{"formula": "aluminum substituting for cobalt at the B20 CoSi(001)–O-terminated α-quartz SiO2(0001) coincidence interface", "case": "one solute atom per 1.54 nm², matched at 8:7 surface cells, rotated by 0°, SiO2 strained by 2.9% and 1.8%", "xc": "r2SCAN", "remark": "not checked against measurements; an idealized interface, with no sites tried inside the SiO2; the partner has distorted; r2SCAN probably overstates its magnetism; the host has moments that may be an artifact; the interface was relaxed in a higher electronic state", "energy of the solute at its most stable segregation site minus that on a substitutional site in bulk CoSi [eV]": -2.18}
{"formula": "near-interface V_O, a-Al2O3 on bixbyite In2O3(001)", "case": "4.1 Å into the amorphous Al2O3 from interface 2, at a site bonded to 3 Al", "xc": "HSE06", "remark": "one site in one model; a nearby site is lower; a lower state of another sort isn't counted; not converged with the cell's size; a lower structure may be missing; this method missed its lab check", "effective U for charge state +1 [eV]": -0.93}
{"formula": "Cl at an interstitial site in a-In2O3", "case": "at a site where it rests at charge -1 as a chloride ion, with Cl bonded to In at 2.48 Å, In at 2.82 Å, Fermi level at the conduction band minimum, against ½Cl2", "xc": "r2SCAN", "remark": "a learned potential made the glass; not checked against measurements; one site in one model", "defect formation energy, q = -1 [eV]": -1.32}
{"formula": "elementary step Al(CH3)3* → Al(CH3)2* + CH3* over Al/Cu-terminated η2-CuAl(001) with lattice axes ordered b < c < a", "xc": "r2SCAN+rVV10//rev-vdW-DF2", "remark": "this method puts whole depositions too far uphill", "reaction energy at infinite separation of the adsorbed species [eV]": -0.12}
{"formula": "amorphous InGaZnO4 cooled from the melt at 3 K/ps", "case": "O atom (bonded to 2 Ga and 1 Zn; 3.64 Å from the defect) at an O vacancy holding one H (charge +1; as H on metal; the missing O was bonded to 1 In, 1 Ga and 1 Zn; nearest metals Zn at 1.8 Å, In at 2.0 Å, Ga at 2.5 Å, Ga at 3.3 Å and In at 3.7 Å)", "xc": "HSE06 on r2SCAN geometries", "remark": "such values missed their lab check; a learned potential made the glass", "C_Q (e²qQ/h) of ¹⁷O [MHz]": 5.28}
{"formula": "the gas-phase ligand exchange WOF4 + SiH2I2 → WOF3I + SiH2FI", "xc": "r2SCAN-D4//ωB97X-D3(BJ)", "remark": "not checked against measurements", "enthalpy of reaction at 298 K [kJ mol⁻¹]": -15.0}
{"formula": "pristine (-111) facet of m-HfO2", "case": "O atom (in C11H10Co2O5; bonded to C; one of 3 alike) of the adsorbed product of the step CCTBA → CO* + C11H10Co2O5* (CCTBA dissociates at its Co-C bond), coverage 0.76 per nm²", "xc": "r2SCAN ΔSCF on r2SCAN+rVV10 geometries", "remark": "its lab check passed, but had no case like this; the product may have lower forms", "O 1s BE shift from the substrate line (initial-state part only) [eV]": 2.57}
{"formula": "α-cristobalite SiO2(101) with 4.9 single silanols per nm²", "case": "reaction O-H* + V(NMe2)4 → O-V(NMe2)3* + HNMe2 (first ligand exchange), 1.63 nm² cell", "xc": "RPBE//r2SCAN+rVV10", "remark": "r2SCAN+rVV10 missed its lab check on barriers; a lower path may exist", "ΔE‡ (from the adsorbed state) [eV]": 0.25, "apparent activation energy (TS relative to the separated reactants) [eV]": 0.36, "Ea,rev (from adsorbed products) [eV]": -0.14, "overall energy barrier including desorption (largest rise from any state to a later one) [eV]": 0.50}
{"formula": "clean Si-Co-Si trilayer-terminated CoSi2(111)", "case": "surface Co atom (bonded to 7 Si, and to Al of the adsorbate; 0.6 Å below the adsorbate-free surface's top heavy atom) beside intact adsorbed AlMeCl2, coverage 0.91 per nm²", "xc": "RPBE ΔSCF on r2SCAN+rVV10 geometries", "remark": "its lab check passed, but had no case like this; its calibration, in a metal, may not carry over; at best metastable, as a reacted form is lower", "Co 2p3/2 binding energy (referenced to the Fermi level, calibrated to one measured line) [eV]": 778.74}
{"formula": "molybdenum monophosphide", "sg": "P-6m2, no. 187", "case": "freestanding 2.05-nm-diameter nanowire oriented along the [0001] direction, 73 atoms per repeat, as Mo37P36", "xc": "r2SCAN", "remark": "magnetic here, unlike the bulk, perhaps spuriously; functionals differ widely on its moments; its moments gain little, and may vanish with more k-points", "N(EF) [states/(eV atom)]": 0.509}
{"formula": "bare Rh(111)", "case": "ordered monolayer of the phosphonic acid C8H19O3P (R-PO(OH)2 → RPO3* + H2, R = octyl)", "xc": "BEEF-vdW on rev-vdW-DF2 geometries", "remark": "this kind of calculation missed its lab check", "grafting density σ with minimum energy per molecule (σ = 3.22, 4.02 or 4.6) [molecules/nm²]": 3.22}
{"formula": "complexation equilibrium [FeI(H2O)5]²⁺ + I⁻ ⇌ [FeI2(H2O)4]⁺ + H2O in water", "xc": "r2SCAN-D4/SMD//B3LYP-D4 with no outer waters", "remark": "the same calculation in ωB97M-V/SMD missed its lab check; the method's mean absolute error on like measurements is 10.1 log units", "log10 of the complex formation constant at 25 °C": 7.0}
{"formula": "amorphous In-Ga-Zn oxide (In:Ga:Zn = 1:4:1)", "case": "O atom (bonded to 1 In, 1 Ga and 1 Zn; 3.23 Å from the defect) at interstitial H (charge -1; as H on metal; nearest metals In at 1.8 Å, Ga at 2.2 Å, Ga at 2.5 Å, Ga at 2.7 Å and In at 2.8 Å)", "xc": "LAK on r2SCAN geometries", "remark": "such values missed their lab check; a learned potential made the glass; usually not the lowest form at this charge; includes a lasting rearrangement of the glass", "C_Q (e²qQ/h) of ¹⁷O [MHz]": 4.39}
{"formula": "elementary step CHCHCCHC* → CHCHCCH* + C* on NiAl(100) with Al termination", "xc": "rev-vdW-DF2", "remark": "this method missed its lab check", "barrier height from the adsorbed reactant to the transition state [eV]": 1.20}
{"formula": "thermal ALD of Mo on Mo(111) from MoH2Cp2, then H2O", "case": "doses: 10 Pa for 2 s then 100 Pa for 10 s, with 5 s purges", "xc": "a mean-field microkinetic model on optB88-vdW//rev-vdW-DF2 (worse than guessing on published processes)", "remark": "this model missed its lab check; the precursor already loosens a ligand as it lands; the model has no sink for the precursor's carbon, so any that stays limits growth; saturation is unsure, as dense layers rebuild the surface; self-limited growth", "net growth per cycle of molybdenum at a deposition temperature of 400 °C [atoms/nm²]": 2.6}
{"formula": "rock-salt magnesium monoxide", "case": "complex formed by titanium replacing magnesium and a magnesium vacancy defect, charge +1, spin 1/2, about Cs symmetry, nucleus: O with 6 Mg at 2.08 to 2.14 Å, 2.94 Å from the atom with the most spin, mean of 2 alike", "xc": "HSE06", "remark": "HSE06, which gave the structure, may spread the hole too far", "isotropic hyperfine parameter a for ¹⁷O [MHz]": -2.11, "¹⁷O anisotropic hfi parameter (A∥ − a)/2 [MHz]": -4.98, "¹⁷O NQCC [MHz]": -0.72, "η_EFG": 0.56, "Voronoi spin population of the atom [electrons]": 0.027, "s contribution to the site's PAW-sphere spin magnetisation [electrons]": 0.001}
{"formula": "cyclic adsorbate cyclo[CH2CH2CH2CH2CH2] on an Ir(100) slab", "xc": "RPBE//rev-vdW-DF2", "remark": "the same calculation in rev-vdW-DF2 missed its lab check", "Ead (negative = bound) [eV]": 0.30, "reaction energy of formation from gaseous CH4 and gaseous H2 [eV]": 4.40}
{"formula": "2×1-reconstructed (100) face of germanium with one hydrogen atom chemisorbed on every dimer atom", "case": "band of the N-C stretch of CH2 bonded to C and N (mixed with the N-C stretch of CH3 bonded to N; the lower in wavenumber of 2 such; one mode per cell) at the reacting site after the step Ge-H* + Hf(NEtMe)4 → Ge-Hf(NEtMe)3* + HNEtMe, 1.3 nm² cell", "xc": "r2SCAN+rVV10", "remark": "not checked against measurements; the product may have lower forms", "absolute IR intensity A per cell (E-field perpendicular to the surface) [km/mol]": 14}
{"formula": "amorphous In-Ga-Zn oxide (In:Ga:Zn = 1:3:6)", "case": "Zn atom (bonded to 4 O; 3.62 Å from the defect) at an O vacancy (charge +2; the missing O was bonded to 1 Ga and 3 Zn; nearest metals Zn at 2.0 Å, Zn at 2.5 Å, Zn at 2.8 Å, Zn at 2.8 Å and Ga at 3.0 Å)", "xc": "LAK on r2SCAN geometries", "remark": "such values missed their lab check; a learned potential made the glass; includes a lasting rearrangement of the glass", "⁶⁷Zn quadrupole coupling C_Q (eQV_zz/h) [MHz]": 16.0}
{"formula": "transition state for gas-phase ligand exchange between CrO2Cl2 and SiH2Cl2 to give CrH(O)2Cl and SiHCl3", "case": "singlet path", "xc": "ωB97X-D3(BJ)", "magnitude of ν_imag [cm⁻¹]": 118, "Cr–Si bond length (additional bond between the reactants) [angstrom]": 2.97, "Mayer bond order (MBO) of the additional Cr–Si bond linking the reactants": 0.23, "Hirshfeld charge of the first reactant fragment [e]": -0.03}
{"formula": "hydrogenated amorphous silicon-carbon alloy (a-SiC:H) with 42 at.% H (model composition Si40C44H60)", "case": "reaction Si-H + HBr → Si-Br + H2 of one molecule with one Si-H bond, at one 1.48 Å bond picked as typical, with the attacked Si bonded to 1 H, 1 C and 2 Si, and the leaving H to 1 Si", "xc": "rev-vdW-DF2 on r2SCAN+rVV10 geometries", "remark": "the same calculation in r2SCAN+rVV10 missed its lab check on reaction energies; the glass is a bond-switching model; includes a lasting rearrangement of the glass", "final-state energy relative to the free reactant molecule and pristine glass (by-product in the gas phase, negative if exoergic) [eV]": -0.01}
{"formula": "fluorinated α-Al2O3 (0001) surface with an F coverage of 15.3 nm⁻²", "case": "ligand transfer F* + TiCl4 → Cl* + TiFCl3, which hands Cl to a top Al atom (originally bonded to 3 O and 3 F; already with 1 Cl in place of as many F), 1.37 nm² cell", "xc": "HSE06-D3(BJ)//r2SCAN+rVV10", "remark": "not checked against measurements", "E_ads of the reactant prior to reaction (more negative = stronger binding) [eV]": -0.53, "reaction energy from the separated reactants to the separated products, in the surface's lowest form found [eV]": 0.98}
{"formula": "SiH3CH3 adsorbed on Ni-terminated δ-Ni2Si(100) (axes b < a < c) precovered with 2.9 PF3 per nm²", "case": "1.05 nm² cell", "xc": "rev-vdW-DF2", "remark": "it may split as it lands", "Bader net charge Q_ads [e]": 0.11, "ΔWF on adsorption [eV]": -0.29, "highest harmonic vibrational frequency of the adsorbate [cm⁻¹]": 3033}
{"formula": "titanium monosilicide", "sg": "Pnma, no. 62", "case": "copper interstitial migration, axes b < c < a", "xc": "r2SCAN", "remark": "not checked against measurements", "migration barrier Em (∥ [010]) [eV]": 2.16, "Em (3D) [eV]": 2.53, "transition-state solution energy of Cu, highest saddle, vs. elemental bulk Cu [eV]": 4.77}